First-principles data

formula; symmetry; functional; result
tetragonal ordered Mo2Si0.25Ge0.75; No. 89; DFT-r2SCAN; "DOS near EF (about ±0.4 eV) 0.764 states/eV per atom; ω_max(Γ) of the simulation cell 415.5 1/cm; Mo2Si–Mo2Ge mixing energy (I4/mcm endmembers as reference) 6.087 meV per atom"
cubic Ag3SbO4; No. 218; optB88-vdW; DOS near EF (about ±0.4 eV) 0.413 states/eV per atom
Pt2FePd5; I4/mmm; mBEEF; "DOS near EF (about ±0.4 eV) 1.028 states/eV per atom; spin polarisation in the vicinity of the Fermi level -29.91 %; max. atomic spin moment ms 3.551 μ_B"
tetragonal Fe2AlGaGe2; No. 99; vdW-DF3-opt1; "DOS near EF (about ±0.4 eV) 0.619 states/eV per atom; FeAlGe–FeGaGe mixing energy (P4/nmm endmembers as reference) -0.519 meV per atom"